Calculated properties

compound & symmetry & theory & h⁺ polaron eff. mass [m_e] \\
\hline
magnesium gallate & R3m, rhombohedral & DFT-r2SCAN & 13 \\
PtS2 & R-3m & r²SCAN+rVV10 and r²SCAN & 1.5 \\
BiMgO3 & R3, rhombohedral & DFT-r2SCAN & 9.1 \\
As3PSi2Zn2 & C2, monoclinic & DFT-r2SCAN & 0.32 \\
Zr3TiO8 & I-42m & DFT-r2SCAN & 4.9 \\
CaFe2O4-type BaHo2O4 & - & DFT-r2SCAN & 11 \\
Ga2SeTe2 & Cc, monoclinic & r²SCAN+rVV10 and r²SCAN & 0.43 \\
Al4C2SSe & I-4, tetragonal & DFT-r2SCAN & 1.0 \\
Ba5Ga4Se10 & Fmm2, orthorhombic & r²SCAN+rVV10 and r²SCAN & 6.0 \\
cadmium selenide & P4_2/mnm, tetragonal & r²SCAN+rVV10 and r²SCAN & 1.5 \\
AgS4ScSn & Imma, orthorhombic & DFT-r2SCAN & 0.89 \\
AlGa3P4 & I-42m, tetragonal & DFT-r2SCAN & 0.48 \\
Se4SrY2 & Pnma, orthorhombic & r²SCAN+rVV10 and r²SCAN & 1.3 \\
alpha-zinc orthovanadate & - & DFT-r2SCAN & 3.7 \\
Sc2GeTe4 & C2/m & r²SCAN+rVV10 and r²SCAN & 0.60 \\
In2SbP & I-42d & r²SCAN+rVV10 and r²SCAN & 0.28 \\
P4SiSnZn2 & I-4, tetragonal & DFT-r2SCAN & 0.45 \\
NbO6SbTi & P-1, triclinic & DFT-r2SCAN & 3.1 \\
YCuW2O8 & P-1 & DFT-r2SCAN & 11 \\
AgS3Sb & R-3, rhombohedral & r²SCAN+rVV10 and r²SCAN & 0.90 \\
BeCd4Se5 & I-4, tetragonal & r²SCAN+rVV10 and r²SCAN & 0.93 \\
AgBi5S8 & F-43m, cubic & r²SCAN+rVV10 and r²SCAN & 3.0 \\
AgInSnSe4 & I-4 & r²SCAN+rVV10 and r²SCAN & 0.74 \\
BBaS3 & P1, triclinic & r²SCAN+rVV10 and r²SCAN & 6.1 \\
Ga2GeSe & I-42d, tetragonal & DFT-r2SCAN & 0.55 \\
AlBiPd2Zr2 & I-42d, tetragonal & DFT-r2SCAN & 1.4 \\
Cu2S3SeSnZn & P1, triclinic & DFT-r2SCAN & 0.59 \\
Li6AsS5I & Cc & DFT-r2SCAN & 3.4 \\
Ag2Ga2STe3 & C2, monoclinic & r²SCAN+rVV10 and r²SCAN & 0.34 \\
Ba2OS & Pmn2_1, orthorhombic & r²SCAN+rVV10 and r²SCAN & 2.7 \\
GeHg2P4Si & I-4, tetragonal & DFT-r2SCAN & 0.25 \\
InLaS3 & Pnma, orthorhombic & DFT-r2SCAN & 2.1 \\